{"compound": "CoCl adsorbed on Al/Co-terminated CoAl(110)", "method": "rev-vdW-DF2", "remark": "the program warned about an electronic state", "shortest Co(adsorbate)–Co(surface) bond length [Å]": 2.25, "closest Co(ads)–Al(surf) contact [Å]": 2.58, "Co–Cl bond distance in the adsorbate [Å]": 2.09}
{"compound": "Co(cyclo-CCHCHCHCH)(CO)₂ adsorbed on the Co(0001) surface", "method": "rev-vdW-DF2", "remark": "some starts fell apart, so it may be short-lived", "shortest Co(adsorbate)–Co(surface) bond length [Å]": 2.35, "closest C(ads)–Co(surf) contact [Å]": 1.84, "max. Co-C bond length (adsorbate) [Å]": 1.90, "d_max(C-C) within the adsorbate [Å]": 1.48, "Co–O bond distance in the adsorbate [Å]": 2.00, "max. C-O bond length (adsorbate) [Å]": 1.25}
{"compound": "Co(CO)₃ adsorbate on CoSi₂(111), Si-terminated", "method": "rev-vdW-DF2", "remark": "some starts fell apart, so it may be short-lived", "shortest Co(adsorbate)–Co(surface) bond length [Å]": 2.54, "closest Co(ads)–Si(surf) contact [Å]": 2.59, "Co–C bond distance in the adsorbate [Å]": 1.78, "C–O bond distance in the adsorbate [Å]": 1.15}